Simulation summary

- conversion of HF and Si(GeH$_3$)(SiH$_3$)$_2$(SiH$_2$OH) to SiH$_2$F(OH) and SiH(GeH$_3$)(SiH$_3$)$_2$ in an aqueous medium, pure water as a continuum only, non-dissociated solutes at 1 mol/L: LC-ωPBE-D3(BJ)/SMD//B3LYP-D4 (remark: checked against only a few measurements; the continuum hydrates HF too weakly) Gibbs free energy of reaction at 25 °C -120.1 kJ mol⁻¹
- (CH3)2AlCl adsorbed on unterminated TaC(100), molecular adsorption, coverage 0.78 nm⁻²: r2SCAN+rVV10 (remark: this method missed its lab check) adsorption energy relative to ½ [AlMe2Cl]2 -1.71 eV
- clean (0001) facet of Ru, reaction HfCp2Cl2 → C10H9Cl2Hf* + H* (by C-H scission; HfCp2Cl2 = dichlorobis(cyclopentadienyl)hafnium) at a full inhibitor layer of butanethiol (bound by BuSH → C4H9S* + ½ H2; 5.7 per nm²), less one molecule per cell,, supercell area of 1.57 nm²: r2SCAN+rVV10 (remark: an unconfirmed saddle) net Bader charge of the reacting Ru atom at the TS 0.10 e, net Bader charge of the reacting C atom at the TS -0.19 e, net Bader charge of the reacting H atom at the TS -0.01 e
- electron-induced ion-pair dissociation of gaseous SnCl$_3$(NiPr$_2$) into the SnCl$_3$⁻ anion and a rearranged NiPr$_2$⁺ cation: ωB97M-V//ωB97X-D3(BJ) (remark: not checked against measurements) thermodynamic energy threshold E$_{thr}$ at 0 K 3.55 eV
- amorphous InGaZnO$_4$ (a-InGaZnO$_4$), O atom (bonded to 2 Ga and 1 Zn; 2.69 Å from the defect) at interstitial H (charge -1; as H on metal; nearest metals Ga at 1.6 Å, Zn at 2.0 Å, Ga at 2.8 Å, In at 3.0 Å and Ga at 3.3 Å): LAK on r2SCAN geometries (remark: such values missed their lab check; a learned potential made the glass; usually not the lowest form at this charge; includes a lasting rearrangement of the glass) ¹⁷O QCC (C_Q) 5.15 MHz
- Pca2₁ Hf$_{0.5}$Zr$_{0.5}$O$_2$ with 6.25% Sc on cation sites and 3.12% F on anion sites, σ = 0, one Hf$_{15}$Zr$_{15}$Sc$_2$O$_{62}$F$_2$ SQS supercell, coherent polarization reversal with polar/spacer layer exchange: r2SCAN+rVV10 (remark: not checked against measurements; another path to the same state is lower) activation barrier for ferroelectric switching 108.0 meV per formula unit
- body-centered cubic Mo, interstitial H (H$_{i}$) diffusion, path: the lowest for long-range travel: r²SCAN migration barrier 0.17 eV
- a-InGaZnO (In:Ga:Zn = 2:1:2), Zn atom (neighbours O at 1.94, 1.95 and 1.96 Å; H at 1.69 Å; nearest metal In at 2.90 Å; 1.69 Å from the defect) at an O vacancy holding one H (charge +1; as H on metal; the missing O was bonded to 3 In and 1 Zn; nearest metals Zn at 1.8 Å, In at 2.2 Å, In at 2.4 Å, In at 2.6 Å and In at 3.2 Å): r²SCAN (remark: such values missed their lab check; a learned potential made the glass; the sign means little, as η is near 1) nuclear quadrupole coupling constant C_Q of ⁶⁷Zn 16.3 MHz, EFG asymmetry parameter η 0.92
- gas-phase reaction Ge(OEt)2 → GeH(OEt) + MeCHO: transition-state theory on ωB97M-V (remark: not checked against measurements; the saddle lies below the separated products) common logarithm of the unimolecular rate coefficient in the high-pressure limit (s⁻¹), 200 °C -3.2, common logarithm of the unimolecular rate coefficient in the high-pressure limit (s⁻¹), 300 °C -0.3, common logarithm of the unimolecular rate coefficient in the high-pressure limit (s⁻¹), 400 °C 1.7
- monoclinic Cu-Al compound CuAl (C2/m), substitutional Ti on the Cu site, Cu site with multiplicity 2 and Wyckoff letter a, axes chosen so that β = 125°: PBEsol (remark: not checked against measurements) relative formation energy of Ti (most stable site = 0) under extreme Cu-rich conditions, at which a native defect forms at no energy cost 0.91 eV, relative formation energy of Ti (most stable site = 0) under extreme Al-rich conditions, at which a native defect forms at no energy cost 0.54 eV, ΔE$_f$ relative to the most stable Ti site (midpoint chemical potentials) 0.54 eV
- methylated amorphous SiO2 (a model of SiOCH), with 2.8 Si-CH3 and 1.4 OH per nm², carrying the product of O-H* + RuCp2 → O-Ru(C5H5)* + CpH, reaction Ru(C5H5)* + H2 → RuH* + CpH, supercell area of 1.45 nm²: r2SCAN+rVV10 (remark: one patch of a glass that a learned potential made; the slab may have a lower form) final-state (FS) bond length of the new Ru–H bond 1.57 Å
- hydroxylated monoclinic HfO2(-111), with 2.3 terminal OH and 2.3 bridging OH per nm², reaction O-H* + HfBr4 → O-HfBr3* + HBr (first ligand exchange), 1.31 nm² cell: RPBE//r2SCAN+rVV10 (remark: r2SCAN+rVV10 missed its lab check on barriers; a lower path may exist; other bonds change too) activation barrier relative to the adsorbed state 0.50 eV, TS energy vs. separated reactants 0.33 eV, E$_a$,rev (from an intermediate) 0.91 eV, maximum uphill energy along the full pathway through desorption, from any state to any later one 0.77 eV
- a-InGaZnO (In:Ga:Zn = 1:3:2), O atom (bonded to 1 In, 1 Ga and 2 Zn; 2.45 Å from the defect) at an O vacancy holding one H (charge -1; as H on metal; the missing O was bonded to 3 Ga and 1 Zn; nearest metals Ga at 2.0 Å, Ga at 2.2 Å, Ga at 2.4 Å, Zn at 2.4 Å and Ga at 3.0 Å): LAK on r2SCAN geometries (remark: such values missed their lab check; a learned potential made the glass; it may ionize in a larger cell; metals trap two of the electrons, and in HSE06 such forms are almost never as stable as charge +1; includes a lasting rearrangement of the glass) ¹⁷O QCC (C_Q) 1.30 MHz
- zinc-blende SiGe, interstitial vanadium diffusion, an ordered alloy, path: the lowest for long-range travel, charge +2: HSE06 (remark: not checked against measurements) migration barrier 1.43 eV, migration volume (positive if pressure raises the barrier) 8.4 Å3, minimum ∂E$_m$/∂ε$_{biax}$ over orientations, (001) plane, tensile strain positive -63 meV/%, highest slope of migration energy vs. tensile biaxial strain in the (001) plane among hop orientations -46 meV/%, lower limit over orientations of the slope of hopping barrier versus tensile strain, uniaxial loading along [110] -43 meV/%, (∂E$_m$/∂ε)_max over orientations, uniaxial stress along [110], tension positive -2 meV/%
- AsH$_3$–graphene adsorption complex (freestanding sheet), molecular adsorption, coverage 0.77 nm⁻²: rev-vdW-DF2//r2SCAN+rVV10 (remark: not checked against measurements) adsorption energy E$_{ads}$ (negative = exothermic) -0.20 eV
- gaseous Ru(EtCp), name: (ethylcyclopentadienyl)ruthenium: ωB97M-V//ωB97X-D3(BJ) Ru 4d contribution to the hole orbital after ionisation without geometry relaxation 60 %, C 2p contribution to the hole orbital after ionisation without geometry relaxation 35 %, fraction of the vertically ionized orbital outside the occupied free-atom shells 5 %, r.m.s. radius of the orbital that loses an electron on vertical ionisation 1.7 Å
- gaseous MoO2(NMe2)⁺, singlet, cation of: (dimethylamido)dioxomolybdenum: ωB97X-D3(BJ) Hirshfeld charge of the molybdenum atom 1.22 e, Hirshfeld charge on each O atom -0.25 e, Hirshfeld partial charge of the N(CH3)2 ligand 0.29 e
- gas-phase abstraction Ru(cymene)(chd) + H → Ru(cyclo[CH2CHCHCHCHCH])(cymene) + H2, chd: 1,3-cyclohexadiene, cymene: p-cymene: PW6B95-D3(BJ)//ωB97X-D3(BJ) (remark: the same calculation in ωB97M-V missed its lab check on activation energies) doublet TS enthalpy relative to isolated reactants (T = 298 K) 2.1 kJ mol⁻¹
- filled skutterudite LaOs$_4$As$_{12}$, r2SCAN-relaxed structure: r2SCAN + Boltzmann transport with a constant mean free path (remark: this method missed its lab check) ordinary Hall effect (OHE) coefficient at 295 K (weak field, negative for electrons) 17.5 ×10⁻¹⁰ m³/C
- aqueous cleavage of the Si-O bond of C8H24O4Si4 (SMILES C[Si]1(C)O[Si](C)(C)O[Si:1](C)(C)[O:2][Si](C)(C)O1, between its mapped atoms) by OH⁻, 3 added explicit waters, c(etchant) = 1 mol/L, along the associative path: LC-ωPBE-D3(BJ)/SMD//B3LYP-D4 (remark: this method missed its lab check) effective activation Gibbs energy at 25 °C (maximum rise above the lowest preceding minimum, reactants included) 95.4 kJ mol⁻¹, log10 of the reaction rate per bond in 1/s from the Eyring equation at 25 °C with 1 M etchant -3.9
- gas-phase dissociative electron attachment e⁻ + AlH2(OMe) → AlH(OMe) + H⁻: r2SCAN-D4//ωB97X-D3(BJ) (remark: not checked against measurements) thermodynamic energy threshold E$_{thr}$ at 0 K 2.72 eV
- amorphous Si3N4 with 4.3 NH2 and 4.3 NH per nm², reaction [C5H9O2]* + MoO2Cl2 → Cl* + [C5H9O2]MoO2Cl at a full inhibitor layer of pivalic acid (bound by tBuCOOH + NH2* → C5H9O2* + NH3; 3.4 per nm²), 1.16 nm² cell, gas at 10 Pa: transition-state theory on optB88-vdW//r2SCAN+rVV10 (remark: not checked against measurements; a higher saddle may lie on the way; an unconfirmed saddle; its edge-sharing tetrahedra may be unusually reactive; one patch of a glass that a learned potential made; the by-product is still bonded; the slab has a lower form; with estimated vibrations) log10 of the site-normalised net rate (s⁻¹) at 250 °C, parallel reactions not considered -19.4, log10 of the site-normalised net rate (s⁻¹) at 400 °C, parallel reactions not considered -15.1, log10 of the site-normalised net rate (s⁻¹) at 550 °C, parallel reactions not considered -12.4
- GaEt3 adsorbed on hydroxylated rutile SnO2(110), with 4.7 terminal OH and 4.7 bridging OH per nm², molecular adsorption, coverage 0.78 nm⁻²: r2SCAN+rVV10 (remark: the gap nearly closes, so it's sensitive to the cell and method; at best metastable, as a reacted form is lower in r2SCAN+rVV10) net charge of the adsorbed species by Bader partitioning 0.00 e, adsorption-induced vacuum level shift 0.33 eV
- amorphous In-Zn-O with In:Zn = 1:3, O atom (neighbours Zn at 1.97 Å (which has 5 O), In at 2.06 Å (3 O), In at 2.28 Å (6 O); 3.36 Å from the defect) at an O vacancy (charge +1; the missing O was bonded to 2 In and 2 Zn; nearest metals In at 1.8 Å, In at 2.3 Å, Zn at 2.5 Å, Zn at 2.9 Å and Zn at 2.9 Å): LAK on r2SCAN geometries (remark: a learned potential made the glass; it may ionize in a larger cell; this form is never the stable one in HSE06) integrated s spin density within the atom's PAW sphere 0.005 electrons, p-electron spin moment of the atom within its PAW sphere 0.079 electrons